{"formula": "Co1 Fe1 Pd3 Sn4 Ti4", "sg": "P42mc", "case": "(1 0 0) slab", "xc": "DFT-r2SCAN", "E_surf [J/m²]": 1.65}
{"formula": "Ca2 N4 Ti1 V1", "sg": "P4mm", "case": "(0 0 1) slab", "xc": "DFT-r2SCAN", "E_surf [J/m²]": 1.03}
{"formula": "double perovskite La2MgGeO6", "case": "(01-15) slab", "xc": "DFT-r2SCAN", "E_surf [J/m²]": 1.43}
{"formula": "Cu1 Ga1 Mg2 S4", "sg": "I-4", "case": "(1 1 0) slab", "xc": "DFT-r2SCAN", "E_surf [J/m²]": 0.93}